First-principles data

- monoclinic PdPtTi2 (Pm): rMS-RPBEl near-Fermi-level density of states (DOS, window half-width ≈ 0.2 eV) 0.917 states/eV per atom, ⟨vF⟩ 3.310 10⁵ m/s
- Zn2Cd2S2SeTe (Amm2): PET-OMat-S (machine-learned potential) lowest zone-center optical phonon frequency (negative if imaginary) 40.95 1/cm